{"formula": "Mn₂CoAl₃", "sg": "P4/mmm", "xc": "DFT-r2SCAN", "average atomic basin volume of manganese from Bader analysis [Å^3]": 15.7, "average atomic basin volume of cobalt from Bader analysis [Å^3]": 19.2, "average atomic basin volume of aluminum from Bader analysis [Å^3]": 9.1}
{"formula": "Y₄PdSn₃", "sg": "Pmm2", "xc": "DFT-r2SCAN", "average atomic basin volume of yttrium from Bader analysis [Å^3]": 17.8, "average atomic basin volume of palladium from Bader analysis [Å^3]": 32.5, "average atomic basin volume of tin from Bader analysis [Å^3]": 36.1}
{"formula": "LuPdGa", "sg": "Pnma", "xc": "DFT-r2SCAN", "average atomic basin volume of lutetium from Bader analysis [Å^3]": 14.9, "average atomic basin volume of palladium from Bader analysis [Å^3]": 23.3, "average atomic basin volume of gallium from Bader analysis [Å^3]": 17.6}
{"formula": "Hf₄C₂AsP", "sg": "P6̄m2", "xc": "DFT-r2SCAN", "average atomic basin volume of hafnium from Bader analysis [Å^3]": 12.4, "average atomic basin volume of carbon from Bader analysis [Å^3]": 15.1, "average atomic basin volume of arsenic from Bader analysis [Å^3]": 22.9, "average atomic basin volume of phosphorus from Bader analysis [Å^3]": 21.5}
{"formula": "Sr₂BiGaTe₅", "sg": "Cmc2₁", "xc": "r2SCAN+rVV10", "average atomic basin volume of strontium from Bader analysis [Å^3]": 20.8, "average atomic basin volume of bismuth from Bader analysis [Å^3]": 26.0, "average atomic basin volume of gallium from Bader analysis [Å^3]": 17.8, "average atomic basin volume of tellurium from Bader analysis [Å^3]": 43.1}
{"formula": "Pd₃ZnIn₃", "sg": "R3̄m", "xc": "DFT-r2SCAN", "average atomic basin volume of palladium from Bader analysis [Å^3]": 19.3, "average atomic basin volume of zinc from Bader analysis [Å^3]": 15.0, "average atomic basin volume of indium from Bader analysis [Å^3]": 18.7}
{"formula": "LaRh₂In₄", "sg": "Pnma", "xc": "DFT-r2SCAN", "average atomic basin volume of lanthanum from Bader analysis [Å^3]": 22.2, "average atomic basin volume of rhodium from Bader analysis [Å^3]": 22.6, "average atomic basin volume of indium from Bader analysis [Å^3]": 21.0}
{"formula": "Ir₈Pd", "sg": "I4/mmm", "xc": "DFT-r2SCAN", "average atomic basin volume of palladium from Bader analysis [Å^3]": 13.2, "average atomic basin volume of iridium from Bader analysis [Å^3]": 14.4}
{"formula": "CuScSnTe3", "sg": "C2/m", "xc": "r2SCAN+rVV10", "average atomic basin volume of copper from Bader analysis [Å^3]": 16.8, "average atomic basin volume of scandium from Bader analysis [Å^3]": 11.9, "average atomic basin volume of tin from Bader analysis [Å^3]": 24.4, "average atomic basin volume of tellurium from Bader analysis [Å^3]": 36.2}
{"formula": "Cu₂TiF₈", "sg": "C2/m", "xc": "r2SCAN+U+rVV10", "average atomic basin volume of copper from Bader analysis [Å^3]": 9.2, "average atomic basin volume of titanium from Bader analysis [Å^3]": 6.5, "average atomic basin volume of fluorine from Bader analysis [Å^3]": 13.1}
{"formula": "CsYSe₄", "sg": "P4/nbm", "xc": "r2SCAN+rVV10", "average atomic basin volume of cesium from Bader analysis [Å^3]": 38.5, "average atomic basin volume of yttrium from Bader analysis [Å^3]": 15.0, "average atomic basin volume of selenium from Bader analysis [Å^3]": 30.1}
{"formula": "La₂TaPt₄Ge₃", "sg": "P4̄m2", "xc": "DFT-r2SCAN", "average atomic basin volume of lanthanum from Bader analysis [Å^3]": 21.0, "average atomic basin volume of tantalum from Bader analysis [Å^3]": 15.4, "average atomic basin volume of platinum from Bader analysis [Å^3]": 23.3, "average atomic basin volume of germanium from Bader analysis [Å^3]": 15.9}
{"formula": "Rb3TlNp2Se6", "sg": "C2/m", "xc": "r2SCAN+rVV10", "average atomic basin volume of rubidium from Bader analysis [Å^3]": 29.0, "average atomic basin volume of thallium from Bader analysis [Å^3]": 31.5, "average atomic basin volume of neptunium from Bader analysis [Å^3]": 21.0, "average atomic basin volume of selenium from Bader analysis [Å^3]": 37.8}
{"formula": "Pt₃Bi₂", "sg": "Ibam", "xc": "DFT-r2SCAN", "average atomic basin volume of platinum from Bader analysis [Å^3]": 20.5, "average atomic basin volume of bismuth from Bader analysis [Å^3]": 21.3}
{"formula": "ZrPt₂Ag", "sg": "I4/mmm", "xc": "DFT-r2SCAN", "average atomic basin volume of zirconium from Bader analysis [Å^3]": 12.2, "average atomic basin volume of platinum from Bader analysis [Å^3]": 19.7, "average atomic basin volume of silver from Bader analysis [Å^3]": 15.6}
{"formula": "Ni₂RuGa₃", "sg": "P4/mmm", "xc": "DFT-r2SCAN", "average atomic basin volume of nickel from Bader analysis [Å^3]": 12.2, "average atomic basin volume of ruthenium from Bader analysis [Å^3]": 16.0, "average atomic basin volume of gallium from Bader analysis [Å^3]": 11.5}
{"formula": "Hg₇P₆Br₄", "sg": "P2₁/c", "xc": "DFT-r2SCAN", "average atomic basin volume of mercury from Bader analysis [Å^3]": 25.9, "average atomic basin volume of phosphorus from Bader analysis [Å^3]": 20.4, "average atomic basin volume of bromine from Bader analysis [Å^3]": 34.1}
{"formula": "BaRh₃As₂", "sg": "C2/m", "xc": "DFT-r2SCAN", "average atomic basin volume of barium from Bader analysis [Å^3]": 26.5, "average atomic basin volume of rhodium from Bader analysis [Å^3]": 17.7, "average atomic basin volume of arsenic from Bader analysis [Å^3]": 19.8}
{"formula": "TbCd", "sg": "Pm-3m", "xc": "DFT-r2SCAN", "average atomic basin volume of terbium from Bader analysis [Å^3]": 20.5, "average atomic basin volume of cadmium from Bader analysis [Å^3]": 31.8}
{"formula": "CaAu₂SiTe₄", "sg": "I222", "xc": "r2SCAN+rVV10", "average atomic basin volume of calcium from Bader analysis [Å^3]": 16.6, "average atomic basin volume of gold from Bader analysis [Å^3]": 29.4, "average atomic basin volume of silicon from Bader analysis [Å^3]": 16.1, "average atomic basin volume of tellurium from Bader analysis [Å^3]": 38.4}
{"formula": "SrYCu₂O₅", "sg": "P4/mmm", "xc": "DFT-r2SCAN", "average atomic basin volume of strontium from Bader analysis [Å^3]": 16.5, "average atomic basin volume of yttrium from Bader analysis [Å^3]": 11.8, "average atomic basin volume of copper from Bader analysis [Å^3]": 8.8, "average atomic basin volume of oxygen from Bader analysis [Å^3]": 12.2}
{"formula": "CaYBi", "sg": "I4/mmm", "xc": "r2SCAN+rVV10", "average atomic basin volume of calcium from Bader analysis [Å^3]": 16.7, "average atomic basin volume of yttrium from Bader analysis [Å^3]": 25.0, "average atomic basin volume of bismuth from Bader analysis [Å^3]": 53.3}
{"formula": "Na₂TeCl₅", "sg": "Cmcm", "xc": "r2SCAN+rVV10", "average atomic basin volume of sodium from Bader analysis [Å^3]": 9.6, "average atomic basin volume of tellurium from Bader analysis [Å^3]": 21.8, "average atomic basin volume of chlorine from Bader analysis [Å^3]": 34.5}
{"formula": "η-carbide-type Mo₃Fe₃N", "xc": "DFT-r2SCAN", "average atomic basin volume of molybdenum from Bader analysis [Å^3]": 14.4, "average atomic basin volume of iron from Bader analysis [Å^3]": 11.5, "average atomic basin volume of nitrogen from Bader analysis [Å^3]": 8.7}